When the mean line of the regular Ga atoms inside the In0.5Ga0.5As in a stack of Al2O3 on In0.5Ga0.5As(110) is calculated with PBEsol on HSE06 geometries (remark: one small model of the interface; the alloy is an ordered stand-in), the RMS deviation of per-atom initial-state Ga 2p shifts from their mean is 0.04 eV.